Computed values

compound	space group	system	functional	volume [Å³ per atom]
infinite-layer SrCuO2	P4/mmm	+1.6% biaxial strain in the (001) plane	LDA	12.7
MoBiAs	C2/m	-	LDA	21.6